rev-vdW-DF2 gives the splitting of adsorbed SiI₂N(C(CH₃)(NCH₃))(CH₃) into surface-bound SiI₂ and N,N'-dimethylacetamidinate fragments on the CoSi₂(111) face terminated by silicon (Me-amd: N,N'-dimethylacetamidinate) a N-Si separation at the saddle point for the dissociating bond of 2.44 Å, an abs(ν_imag) at the TS, rigid slab of 114 cm-1, a q_ads(TS), net Bader charge of -0.52 e and a ZPE correction to Ea,fwd of -0.02 eV.